DFT results

r2SCAN meta-GGA run on CaCu2O4 (space group P42/mmc) finished: bulk modulus B_0 = 76 GPa